Computed values

SnP2Se6 (Fdd2, No. 43) | r2SCAN, of the electrons alone, at long wavelengths | n_max − n_min 0.508 | refractive index n 2.528
HgNbO3 (C2/m) | r2SCAN, of the electrons alone | n_max − n_min 0.330 | refractive index n 2.134
AlCN2F (Pmmm, No. 47) | HSE06, of the electrons alone, at long wavelengths | n_max − n_min 0.506 | refractive index n 1.695
LiBTe2 (I-42d) | r2SCAN, of the electrons alone, at long wavelengths | n_max − n_min 0.014 | refractive index n 2.690
SrLiN (P4_2/mmc, No. 131) | r2SCAN, of the electrons alone, at long wavelengths | n_max − n_min 0.227 | refractive index n 2.416
cubic BZO (Pm-3m, No. 221) | HSE06, of the electrons alone, at long wavelengths | n_max − n_min 0.000 | refractive index n 2.060
YSeBr (Pmmn) | r2SCAN, of the electrons alone | n_max − n_min 0.357 | refractive index n 2.156
GeSb2Se4 (R-3m, No. 166) | r2SCAN, of the electrons alone, at long wavelengths | n_max − n_min 1.524 | refractive index n 4.779